HfO₂:Ca (Pca2₁, 6.25% cation-site substitution, 3.12% of O sites vacant for charge balance), (001) film at +2% biaxial strain, one quasi-random Hf30Ca2O62 cell, uniform polarization reversal through the tetragonal structure
functional: r²SCAN+rVV10
volume per cation site (at the transition state): 34.38 Å³
theoretical band gap (at the transition state): 4.39 eV